{"formula": "bare Ru(0001)", "case": "Cl atom (bonded to 3 Ru of the surface) of reacted SiMe3Cl (split into C3H9Si (on Ru) and Cl (on Ru)), coverage 0.99 per nm²", "xc": "RPBE ΔSCF on r2SCAN+rVV10 geometries", "remark": "its lab check passed, but had no case like this; other products may be lower", "core-level Cl 2p3/2 binding energy (from the Fermi level, calibrated to one measured line) [eV]": 198.98}